Q: What does optB88-vdW//rev-vdW-DF2 give for the elementary step Hf(NH3)Cl* → Hf(NH3)* + Cl* at the Hf/N-terminated (100) surface of HfN (remark: this method puts whole depositions too far uphill)?
A: The ΔE_rxn (species adsorbed separately) is 0.58 eV.

Q: What does rev-vdW-DF2 give for CH3OH* → CH3O* + H* on acac-precovered Ir(211) (1.6 acac/nm²) (1.82 nm² cell, acac: acetylacetonate) (remark: not checked against measurements; the layer has a lower arrangement that the search missed; the search may have missed a lower arrangement of the layer)?
A: The ΔE_rxn (species adsorbed separately) is -0.48 eV.

Q: What does RPBE//rev-vdW-DF2 give for the reaction H2* → 2 H* on Ru(10-15) precovered with 1.8 dmbd per nm² (1.69 nm² cell, dmbd: 2,3-dimethylbutadiene) (remark: not checked against measurements; an adsorbed state may be short-lived; it may split as it lands)?
A: The ΔE_rxn (species adsorbed separately) is -0.69 eV.

Task: estimate the HSE06-D3(BJ)//r²SCAN+rVV10 result for the etch step (*Ge)GeF3 + F(g) → *Ge• + GeF4(g) (F• breaking the last Ge-Ge back bond; once the site has reacted with 2 HF) on (2×1)-reconstructed Ge(100) carrying one H on every dimer atom (1.28 nm² cell) (remark: not checked against measurements; its electronic state is in doubt).
Answer: final-state energy before desorption, relative to the separated reactants -2.79 eV and ΔE_des of the gaseous product 0.38 eV